DFT results

| Crystal | Symmetry | System | measured | Method | Remark | Result |
|---|---|---|---|---|---|---|
| Ge-IV (110) surface | - | 7.4 Å film, hydrogen-capped | - | PBE | - | VBM depth below vacuum 4.50 eV |
| TiZrHf₂N₄ | Pmmm | C dopant on a N site (next to 4 Hf and 2 Ti), 12.5% C | - | PBEsol | - | near-Fermi-level density of states (DOS, window half-width ≈ 0.4 eV) 0.314 states/eV per atom |
| TaTiSi₂ | P6̄m2 | - | - | PBEsol | - | mean atomic volume 15.2 Å³/atom |
| TiHfPbSrO₆ | Pmmm | - | - | r2SCAN+rVV10 | - | mean atomic volume 12.9 Å³/atom |
| Ba2SrPt3Sb3 | R32 | (10-10) surface, 9.1 Å film | - | r²SCAN | - | near-Fermi-level density of states (DOS, window half-width ≈ 0.2 eV) 0.502 states/eV per atom |
| Al₁₀MoW | P312 | neutral missing Al atom (site 2 of 5), 36-atom cell | - | PBEsol | - | average nearest-neighbor outward relaxation at the defect site -0.040 Å; maximum displacement of a host atom from its unrelaxed position 0.135 Å |
| Hg₂SO₄ | P2/c | neutral missing S atom, 28-atom cell, from the pure elements | - | SevenNet-0+D3(BJ) (machine-learned potential) | - | formation energy E_f 7.84 eV |
| Li₅NCl₂ | R3̄m | - | - | HSE06 | - | theoretical minimum vertical band gap 3.245 eV |
| GaP | - | neutral P self-interstitial, 32-atom cell | - | LDA | doubtful | net spin magnetic moment per cell 0.000 μB; highest spin magnetic moment among all atomic sites 0.000 μB |
| Ta₄HfC₅ | C2/m | neutral Hf-on-Ta antisite (site 1 of 2), 30-atom cell, from the pure elements | - | PBEsol | - | formation energy E_f -0.73 eV |
| Sn₃ZrHf₂N₈ | C2/m | - | - | SCAN | - | hole effective mass mh* harmonically averaged over directions 0.419 m₀ |
| ZnS | Cm | I dopant on a S site (site 4 of 5), 1 in 15 | undoped ZnS (zinc-blende, F-43m): band gap 3.67 eV (298 K, direct, optical absorption) | vdW-DF-cx | - | theoretical largest energy gap near the Fermi level 1.919 eV; theoretical occupied-unoccupied gap 0.000 eV |
| CuNiCo (112̄0) surface | P3m1 | 3.7 Å film | - | PBE | - | magnetic moment 0.85 Bohr magnetons per atom |
| Ge₃Si₅ | R3m | C dopant on a Ge site (site 3 of 3), 1 in 12 | - | PBEsol | - | ΔE_sub 1.70 eV |
| tetragonal rutile SnO₂ (100) surface | - | 11.9 Å film | - | LDA | doubtful: it includes the strain energy of another functional's geometry | surface formation energy 1.62 J/m^2 |
| Zn₂CdMg₃O₆ | P3m1 | F dopant on an O site (site 4 of 6), 1 in 18 | - | revPBE | doubtful: it includes the strain energy of another functional's geometry | ΔE_sub -0.29 eV |
| Mo₂GaLiO₈ | P1̄ | neutral missing O atom (site 4 of 8), 24-atom cell, from the pure elements | - | PBEsol | - | formation energy E_f 4.42 eV |
| CrB-type NbB | Cmcm | (001) surface, 4.8 Å film | - | PBEsol | - | near-Fermi-level density of states (DOS, window half-width ≈ 0.2 eV) 0.398 states/eV per atom |
| Be₂CaAs₂ (112̄0) surface | P3̄m1 | 5.7 Å film | - | optB86b-vdW | - | CBM depth below vacuum 3.58 eV |
| NbTiZrN₃ | Imm2 | - | - | PET-OMAD-S (machine-learned potential) | without LO-TO splitting | top zone-centre optical mode 584 cm^-1 |
| TiSiN2O | Cc | neutral O vacancy, 30-atom cell | - | PBE0 | - | theoretical largest energy gap near the Fermi level 3.545 eV; theoretical occupied-unoccupied gap 3.545 eV |
| FeB-type YNi | Pnma | (010) surface, 8.1 Å film | - | PBEsol | - | electron work function 3.46 eV |
| Pb₂SSe | R3̄m | - | - | RPBE | doubtful: it includes the strain energy of another functional's geometry | formation energy per atom -0.51 eV atom⁻¹ |
| AlIn₂P₂As (010) surface | Cm | 8.2 Å film | - | r²SCAN | - | VBM depth below vacuum 5.52 eV |
| InAl₆GeP₆As₂ | P1 | middle pair | - | optB88-vdW | doubtful: it includes the strain energy of another functional's geometry | pair interaction energy E_int (negative values indicate attraction) -0.016 eV |
| AlGaHgO₄ (112̄0) surface | R3m | 4.7 Å film | - | PBEsol | - | VBM depth below vacuum 6.83 eV |
| Ag₂Sr (110) surface | Imma | 6.0 Å film | - | PBE | - | electron work function 2.70 eV |
| LiAlC2O6 | R-3 | - | - | LDA | - | cell length a 4.493 Å; unit-cell parameter c 14.22 Å |
| TiHfCO | R3m | neutral missing Hf atom, 28-atom cell | - | PBEsol | - | near-Fermi-level density of states (DOS, window half-width ≈ 0.4 eV) 0.321 states/eV per atom |
| CoMoTi | Ima2 | Zn dopant on a Co site, 1 in 8 | - | PBEsol | - | cell length a 4.795 Å; b-axis lattice constant 5.861 Å; unit-cell parameter c 5.928 Å; average distance from the impurity site to the 10 nearest atoms 2.546 Å; change in average atomic volume 1.173 % |
| InSb3Te6 | Cm | - | - | PET-MAD-S 1.6 (machine-learned potential) | doubtful: it includes the strain energy of another functional's geometry | formation energy per atom -0.20 eV atom⁻¹ |
| δ-GaSe | P6₃mc | 2D sheet, 2 layers | GaSe (phase not stated): ionisation energy 5.4 eV | LDA | - | VBM depth below vacuum 5.71 eV |